CuMg2NiO4 (space group I4/mcm) by r2SCAN+U -> net magnetization 0.00 μB per atom
O5Ru2Zn2 (space group P1, no. 1) by r2SCAN -> net magnetization 0.03 μB per atom